orthorhombic Zr₃HfCN₃ in Amm2, #38, neutral N interstitial, supercell size: 32 atoms, reference: pure elements by optB86b-vdW (remark: doubtful: it includes the strain energy of another functional's geometry) → ΔEf 2.72 eV
cubic In₇Pt₃ in Im3̄m, #229, neutral Pt-on-In antisite (7-fold site), In-rich environment, 40 atoms per supercell by PET-MAD-S 1.6 (machine-learned potential) → ΔEf 2.41 eV
rhombohedral RuLaSr₂O₆ in R3̄, #148, neutral missing O atom, supercell size: 30 atoms, reference: pure elements by DFT (PBE) (remark: not the ground state; doubtful: it includes the strain energy of another functional's geometry) → ΔEf 3.07 eV
R-phase BFO, neutral missing Bi atom, supercell size: 30 atoms, reference: pure elements by DFT (r2SCAN) (remark: doubtful: it includes the strain energy of another functional's geometry) → ΔEf 5.66 eV
AlGaN2 in P3m1, neutral Ga vacancy (site 1 of 2), 32-atom cell, from the pure elements by DFT-LDA (remark: doubtful: it includes the strain energy of another functional's geometry) → ΔEf 7.74 eV
face-centered cubic ruthenium metal, neutral C at an interstitial site, supercell size: 27 atoms, reference: pure elements by DFT (PBE) → ΔEf 0.31 eV
MoN in P63/mmc, neutral N vacancy, 32-atom cell, Mo-rich by PET-MAD-S 1.6 (machine-learned potential) → ΔEf 0.41 eV
FePI in Pmn21, neutral Cu interstitial, 24-atom cell, from the pure elements by DFT (PBEsol) → ΔEf 1.47 eV